Calculated properties

Ba5In2Se8 (Fmm2, orthorhombic) by r2SCAN → atomic volume 35 Å^3/atom
Sr3MoO6 (P2_1/c, monoclinic) by r2SCAN → atomic volume 15 Å^3/atom
OsIr7Al8 (Pm-3m, cubic) by PBEsol → atomic volume 13 Å^3/atom
CaTi3N4 (P6_3/mmc, hexagonal) by r2SCAN → atomic volume 10 Å^3/atom